Calculated properties

compound & space group & theory & remark & result \\
\hline
Cu15Ti2V3S20 & P-42m, no. 111 & HSE06 & - & largest sphere-integrated Cu moment magnitude 0.16 μ_B; largest sphere-integrated S moment magnitude 0.11 μ_B \\
Cs3UNp2Se6 & C2/m, no. 12 & r²SCAN+rVV10 & - & magnetic moment per atom 0.92 Bohr magnetons per atom \\
Li2MgPd4Al & R-3m, no. 166 & r2SCAN & - & lightness (L*) 84; a* 0.00; CIELAB b* (+ yellow, − blue) 5; chroma C* 5 \\
DyIr2Si2 & P4/nmm & r2SCAN & - & bulk modulus 196 GPa \\
Ta4SnC2As & P-6m2 & r2SCAN & metallic, and in good metals electrons carry most of the heat & κe (Wiedemann–Franz, 300 K) 28 W m⁻¹ K⁻¹; ratio of bulk modulus to shear modulus 2.03; P-wave velocity VP 5.09 km s⁻¹; transverse wave speed cT 2.77 km s⁻¹; mean sound velocity vm 3.09 km s⁻¹; T_Debye 374 K; amorphous limit of the lattice thermal conductivity 0.97 W m⁻¹ K⁻¹ \\
LaCo2Al3 & Cmcm, no. 63 & r2SCAN & - & product of resistivity and electron mean free path along the least favourable axis 98.1 ×10⁻¹⁶ Ω m² \\
Ca2La2In2N & I41/amd, no. 141 & r2SCAN & - & reflectivity for light of wavelength 450 nm 55 %; reflectivity for light of wavelength 550 nm 54 %; reflectivity for light of wavelength 633 nm 52 %; reflectivity for light of wavelength 650 nm 51 % \\
TiFeCoSn & F-43m & r2SCAN & - & electronic density of states N(EF) with SO coupling 0.32 per eV per atom \\